First-principles data

compound	system	functional	remark	barrier height from the separately adsorbed reactants [eV]
reaction TiCl4* + SiCl3* → TiCl3* + SiCl4* on Si-terminated C49-TiSi2(021) (axes a < c < b)	-	optB88-vdW//rev-vdW-DF2	the same calculation in rev-vdW-DF2 missed its lab check; the path may rise further; only an estimate, as no saddle converged; further bonds break past the saddle; the top lies below the separated reactants or products	-0.01
reaction Ir(acac)* + H* → Ir* + Hacac* on Ir(211)	Hacac: acetylacetone (enol), acac: acetylacetonate	r2SCAN+rVV10//rev-vdW-DF2	the same calculation in rev-vdW-DF2 missed its lab check; a much lower path may exist; DFT didn't follow the whole path	1.41
*TiF4 + *AlCl2 → *AlCl2F + *TiF3 on Al-terminated Al3Ti(110)	-	rev-vdW-DF2	this method missed its lab check	0.59
reaction Ru(dmbd)* + O* → Ru* + CH3C(CH2)C(CH3)CH2O* on Ru(10-15)	dmbd: 2,3-dimethylbutadiene	rev-vdW-DF2	this method missed its lab check; the saddle is only one stage's, and another may be higher; DFT didn't follow the whole path	2.30
reaction Co(tmeda)Cl2* + H* → Co(tmeda)Cl* + HCl* on Al/Co-terminated CoAl(110)	tmeda: tetramethylethylenediamine	optB88-vdW//rev-vdW-DF2	the same calculation in rev-vdW-DF2 missed its lab check; only an estimate, as no saddle converged	1.24
H transfer from CH3CH2OH* to Me-amd* to form HMe-amd* and CH3CH2O* on Cu(111)	HMe-amd: N,N'-dimethylacetamidine, Me-amd: N,N'-dimethylacetamidinate	optB88-vdW//rev-vdW-DF2	the same calculation in rev-vdW-DF2 missed its lab check; the top lies below the separated reactants or products	-0.01
surface reaction Rh(C2H5)F5(ads) + H(ads) → RhF5(ads) + C2H6(ads) on Rh(111)	-	optB88-vdW//rev-vdW-DF2	the same calculation in rev-vdW-DF2 missed its lab check; only an estimate, as no saddle converged	1.48
surface reaction MoOF4(ads) + Al(ads) → MoOF3(ads) + AlF(ads) on Mo(110)	-	optB88-vdW//rev-vdW-DF2	the same calculation in rev-vdW-DF2 missed its lab check	0.19
*Al(C2H5)3Br + *TaBr4 → *Al(C2H5)2Br + *Ta(C2H5)Br4 on Al-terminated Al3Ta(110)	-	rev-vdW-DF2	this method missed its lab check; the barrier may be too low, as DFT didn't follow the whole path	1.88
reaction Ni(CH2CHCH2)2* + H* → Ni(CH2CHCH2)* + CH3CHCH2* on the Al/Ni-terminated NiAl(110) surface	-	r2SCAN+rVV10//rev-vdW-DF2	the same calculation in rev-vdW-DF2 missed its lab check	0.76
the reaction Al(CH3)3Cl* + ScCl2* → Al(CH3)2Cl* + Sc(CH3)Cl2* on Al/Sc-terminated Al3Sc(111)	-	optB88-vdW//rev-vdW-DF2	the same calculation in rev-vdW-DF2 missed its lab check; an adsorbate has partly split; the saddle is only one stage's, and another may be higher; DFT didn't follow the whole path	0.13
surface step CoCl2* + SiI3* → CoCl* + SiClI3* on the Co/Si-terminated (100) face of CoSi	-	RPBE//rev-vdW-DF2	only an estimate, as no saddle converged; further bonds break past the saddle	0.65
reaction Ta((CH3)3CN)(N(CH3)2)3* + H* → Ta((CH3)3CN)(N(CH3)2)2* + HN(CH3)2* on Si-terminated TaSi2(10-12)	-	optB88-vdW//rev-vdW-DF2	the same calculation in rev-vdW-DF2 missed its lab check; the saddle is only one stage's, and another may be higher; DFT didn't follow the whole path	1.27
the reaction Al(CH3CH(CH2)CH3)3Cl* + Cu* → Al(CH3CH(CH2)CH3)2Cl* + Cu(CH3CH(CH2)CH3)* on Al-terminated θ-CuAl2(001)	-	r2SCAN+rVV10//rev-vdW-DF2	the same calculation in rev-vdW-DF2 missed its lab check; the surface itself rearranges; the saddle is only one stage's, and another may be higher; DFT didn't follow the whole path; the saddle is mainly another motion than the bond's breaking	0.48
Al(CH3)2(ads) + TiCl4(ads) → Al(CH3)2Cl(ads) + TiCl3(ads) on Al-terminated γ-TiAl(110)	-	RPBE//rev-vdW-DF2	may include the slab's own magnetism; only an estimate, as no saddle converged	0.41
the reaction CH3C(O)NC* + O* → CH2C(O)NC* + OH* on Ni(111)	-	r2SCAN+rVV10//rev-vdW-DF2	the same calculation in rev-vdW-DF2 missed its lab check	1.13
the reaction MoBr4* + SiI3* → MoBr3* + SiBrI3* on Si-terminated tetragonal MoSi2(112)	-	optB88-vdW//rev-vdW-DF2	the same calculation in rev-vdW-DF2 missed its lab check; close to its periodic image, so may depend on the cell's size; the path may rise further; only an estimate, as no saddle converged	1.58
reaction Co(Me-amd)* + H* → Co* + HMe-amd* on Co(0001)	HMe-amd: N,N'-dimethylacetamidine, Me-amd: N,N'-dimethylacetamidinate	rev-vdW-DF2	this method missed its lab check; the saddle is only one stage's, and another may be higher; DFT didn't follow the whole path	1.62
elementary step WCl6* + SiCl3* → WCl5* + SiCl4* on Si-terminated tetragonal WSi2(112)	-	r2SCAN+rVV10//rev-vdW-DF2	the same calculation in rev-vdW-DF2 missed its lab check; a lower path, on which other bonds change too, may exist; a much lower path may exist; DFT didn't follow the whole path; further bonds break past the saddle	2.80